Computed values

amorphous HfO2 surface with an OH density of 6.7 nm⁻², reaction O-H* + Ru(EtCp)2 → O-Ru(EtCp)* + EtCpH (Ru(EtCp)2 = bis(ethylcyclopentadienyl)ruthenium) at a full inhibitor layer of acetic acid (bound by AcOH + OH* → C2H3O2* + H2O; 6.7 per nm²), less one molecule per cell,, 1.19 nm² surface unit cell, gas-phase pressure of 10 Pa / transition-state theory on optB88-vdW//r2SCAN+rVV10 (remark: not checked against measurements; a surface atom is drawn up, over an unknown barrier; an unconfirmed saddle; one patch of a glass that a learned potential made; other bonds change too; with estimated vibrations) / log10 of the net rate per site in s⁻¹ at 150 °C, for this reaction in the absence of competing ones: -22.0 / log10 of the net rate per site in s⁻¹ at 250 °C, for this reaction in the absence of competing ones: -17.2 / log10 of the net rate per site in s⁻¹ at 350 °C, for this reaction in the absence of competing ones: -14.3
amorphous SiO2 with 4.1 OH per nm², reaction O-H* + InCp → O-In* + CpH (InCp = (cyclopentadienyl)indium) at a full inhibitor layer of (dimethylamino)trimethylsilane (bound by SiMe3(NMe2) + H* → SiC3H9* + C2H7N; 2.8 per nm²), 1.45 nm² cell, gas at 10 Pa / transition-state theory on rev-vdW-DF2//r2SCAN+rVV10 (remark: not checked against measurements; one patch of a glass that a learned potential made; the slab has a lower form; with estimated vibrations) / log10 of the net rate per site in s⁻¹ at 150 °C, for this reaction in the absence of competing ones: -12.9 / log10 of the net rate per site in s⁻¹ at 250 °C, for this reaction in the absence of competing ones: -10.3 / log10 of the net rate per site in s⁻¹ at 350 °C, for this reaction in the absence of competing ones: -8.5
pristine W(110), reaction SiMe3Cl → C3H8ClSi* + H* (by C-H scission; SiMe3Cl = chlorotrimethylsilane), 1.13 nm² surface unit cell, gas-phase pressure of 10 Pa / transition-state theory on rev-vdW-DF2//r2SCAN+rVV10 (remark: this method missed its lab check on sticking probabilities; assumes that the H is carried off; with estimated vibrations) / log10 of the net rate per site in s⁻¹ at 150 °C, for this reaction in the absence of competing ones: 2.2 / log10 of the net rate per site in s⁻¹ at 250 °C, for this reaction in the absence of competing ones: 1.9 / log10 of the net rate per site in s⁻¹ at 350 °C, for this reaction in the absence of competing ones: 1.7 / log10 of the net rate per site in s⁻¹ at 450 °C, for this reaction in the absence of competing ones: 1.5
pristine Ru(0001), reaction [C5H6O2]H* + Hf(OtBu)4 → [C5H6O2]Hf(OtBu)3* + tBuOH (Hf(OtBu)4 = tetrakis(tert-butoxo)hafnium) at a full inhibitor layer of acetylacetone (enol) (bound by Hacac → C5H7O2* + ½ H2; 2.5 per nm²), 1.57 nm² surface unit cell, gas-phase pressure of 10 Pa / transition-state theory on rev-vdW-DF2//r2SCAN+rVV10 (remark: not checked against measurements; with estimated vibrations) / log10 of the net rate per site in s⁻¹ at 150 °C, for this reaction in the absence of competing ones: -8.7 / log10 of the net rate per site in s⁻¹ at 250 °C, for this reaction in the absence of competing ones: -7.8 / log10 of the net rate per site in s⁻¹ at 350 °C, for this reaction in the absence of competing ones: -7.2
a-Si3N4 surface bearing 4.3 NH2 groups and 4.3 NH groups per nm², reaction Ru(dmbd)(CO)3 → Ru(dmbd)(CO)2* + CO (Ru(dmbd)(CO)3 = tricarbonyl(2,3-dimethylbutadiene)ruthenium) at a full inhibitor layer of acetylacetone (enol) (bound by Hacac + NH2* → C5H7O2* + NH3; 3.4 per nm²), less one molecule per cell,, 1.16 nm² surface unit cell, gas-phase pressure of 10 Pa / transition-state theory on optB88-vdW//r2SCAN+rVV10 (remark: not checked against measurements; a higher saddle may lie on the way; a spectator ligand has slipped on or left its metal; from a constrained structure, not a true saddle; its edge-sharing tetrahedra may be unusually reactive; one patch of a glass that a learned potential made; the constraint may raise the top; the slab has a lower form; the true top may be higher; with estimated vibrations) / log10 of the net rate per site in s⁻¹ at 150 °C, for this reaction in the absence of competing ones: -33.1 / log10 of the net rate per site in s⁻¹ at 250 °C, for this reaction in the absence of competing ones: -26.9 / log10 of the net rate per site in s⁻¹ at 350 °C, for this reaction in the absence of competing ones: -22.6
amorphous TiO2 surface with an OH density of 4.1 nm⁻², reaction Hacac → acac* + H* (by O-H scission; Hacac = acetylacetone (enol)), 1.46 nm² surface unit cell, gas-phase pressure of 10 Pa / transition-state theory on optB88-vdW//r2SCAN+rVV10 (remark: r2SCAN+rVV10 missed its lab check on sticking probabilities; no saddle was found; one patch of a glass that a learned potential made; the product can fall back, so it assumes a further step that takes 1 s) / log10 of the net rate per site in s⁻¹ at 150 °C, for this reaction in the absence of competing ones: -0.1 / log10 of the net rate per site in s⁻¹ at 250 °C, for this reaction in the absence of competing ones: -2.9 / log10 of the net rate per site in s⁻¹ at 350 °C, for this reaction in the absence of competing ones: -4.7 / log10 of the net rate per site in s⁻¹ at 450 °C, for this reaction in the absence of competing ones: -6.1
amorphous Al2O3 surface with an OH density of 7.2 nm⁻², reaction C5H15N2Si* + H* → CH4 + C4H12N2Si* at a full inhibitor layer of tris(dimethylamino)(methyl)silane (bound by SiMe(NMe2)3 + H* → SiC5H15N2* + C2H7N; 1.8 per nm²), 1.11 nm² supercell / transition-state theory on HSE06-D3(BJ)//r2SCAN+rVV10 (remark: r2SCAN+rVV10 missed its lab check on layers' densities and losses; one patch of a glass that a learned potential made; the slab has a lower form; with estimated vibrations) / log10 of the net rate per site in s⁻¹ at 150 °C, for this reaction in the absence of competing ones: -5.7 / log10 of the net rate per site in s⁻¹ at 250 °C, for this reaction in the absence of competing ones: -1.9 / log10 of the net rate per site in s⁻¹ at 350 °C, for this reaction in the absence of competing ones: 0.6 / log10 of the net rate per site in s⁻¹ at 450 °C, for this reaction in the absence of competing ones: 2.5
bare (100) face of TiN, reaction Ru(dmbd)(CO)3 → Ru(CO)3* + dmbd* (Ru(dmbd)(CO)3 = tricarbonyl(2,3-dimethylbutadiene)ruthenium) at a full inhibitor layer of ethanol (bound by EtOH → C2H5O* + ½ H2; 6.7 per nm²), 1.78 nm² surface unit cell, gas-phase pressure of 10 Pa / transition-state theory on r2SCAN+rVV10 (remark: not checked against measurements; from a constrained structure, not a true saddle; the final products' energy is unknown; with estimated vibrations) / log10 of the net rate per site in s⁻¹ at 150 °C, for this reaction in the absence of competing ones: -49.9 / log10 of the net rate per site in s⁻¹ at 250 °C, for this reaction in the absence of competing ones: -41.1 / log10 of the net rate per site in s⁻¹ at 350 °C, for this reaction in the absence of competing ones: -35.0
pristine Mo(110), reaction [C6H5N]H* + InMe3 → [C6H5N]InMe2* + CH4 (InMe3 = trimethylindium) at a full inhibitor layer of aniline (bound by aniline → C6H6N* + ½ H2; 2.6 per nm²), 1.54 nm² surface unit cell, gas-phase pressure of 10 Pa / transition-state theory on rev-vdW-DF2//r2SCAN+rVV10 (remark: not checked against measurements; its electronic state is in doubt; with estimated vibrations) / log10 of the net rate per site in s⁻¹ at 150 °C, for this reaction in the absence of competing ones: -10.3 / log10 of the net rate per site in s⁻¹ at 250 °C, for this reaction in the absence of competing ones: -8.6 / log10 of the net rate per site in s⁻¹ at 350 °C, for this reaction in the absence of competing ones: -7.5